Computed values

MgZn3Se3Te in Amm2 ((001) biaxial strain, ε_∥ = +3%, ε_⊥ = 0) was studied in LDA, where its strain energy equals 16.68 meV per atom and its average in-plane stress (tensile positive) equals 3.447 GPa. NaCl-type magnesium selenide (+3.6% uniaxial deformation along [001]) was studied in PET-OMAD-S (machine-learned potential), where its atomic volume equals 20.6 Å^3/atom. Lu3InC6N12 in R3 was studied in r2SCAN+SOC (remark: doubtful), where its average electron effective mass equals 1.92 m₀. Within PBEsol, Ba3Sr3SSe3Te2 in Cm is found to have a static ε_r of 13.3. AcF2I in P-3m1 (-1.6% uniaxial deformation along [1-100]) was studied in rVV10, where its calculated smallest direct gap equals 4.083 eV. Within PBEsol, CsI2 in C2/m (+2.25% shear strain between [010] and [100]) is found to have a lowest zone-center optical phonon frequency (negative if imaginary) of 11.83 cm-1, an ε_∞ (isotropic average) of 4.610 and a n_avg (long-wavelength limit, mean over directions) of 2.147. Al4PAs3 in Pmm2 (-4.5% uniaxial deformation along [001]) was studied in HSE06, where its calculated E_g equals 1.72 eV. Pt3Au2 in R-3m was studied in PBEsol, where its lowest zone-center optical phonon frequency (negative if imaginary) equals 34.06 cm-1.